## cubic La3Lu2Al3O12 (lanthanum lutetium aluminum oxide) [Ia-3d, no. 230]
DFT-r2SCAN results
net magnetization: 0.00 μ_B/atom

## cubic lutetium(III) nitride [Fm-3m, no. 225]
r2SCAN+rVV10 results
mass per unit volume: 11.92 g/cm^3
signed distance to the hull of all other phases (positive above): -754 meV atom⁻¹
cohesive energy: 6.85 eV/atom
observed: density 11.6 g/cm³